According to BLYP, cubic CuPtAgAl (F4̄3m, cubic) has a DOS within ~0.2 eV of E_F of 0.321 states/eV per atom and a mean carrier speed at the Fermi energy of 10.75 10⁵ m/s.
According to r2SCAN, PdCo8 (I4/mmm) (+3% biaxial strain in the (001) plane, other dimensions held) has a minimum optical phonon frequency ω_min at the Γ point (imaginary modes negative) of 134.1 cm-1.
At the PBEsol level, tetragonal CsNaMg₂P₂ (P4mm, tetragonal) shows a mean atomic volume of 26.3 Å3/atom.
According to PBEsol, tetragonal Mg₂AgAlTe₄ (I4̄2m, tetragonal) has a hole effective mass (harmonic mean over directions) of 0.378 mₑ, a Hill-averaged shear modulus G_H of 13.69 GPa, an E_VRH of 37.06 GPa, an elastic stiffness constant C11 of 53.87 GPa and an elastic stiffness constant C12 of 36.65 GPa.
At the LDA level, orthorhombic CoRh₂Ni₃Zn₆ (Immm, orthorhombic) shows a DOS within ~0.4 eV of E_F of 0.601 states/eV per atom.
According to MACE-MPA-0 (machine-learned potential), BaAgAu2Zn (I-4m2) has a bulk modulus B_0 of 53 GPa.
According to r2SCAN, pyrite-type RuTe₂ (at 2 GPa) has a bulk modulus B_0 of 131 GPa.
According to LDA, orthorhombic IrRu (Pmma, orthorhombic) has a DOS within ~0.4 eV of E_F of 0.903 states/eV per atom and a ΔH_mix from the P63/mmc end members Ru and Ir of -88.02 meV/atom.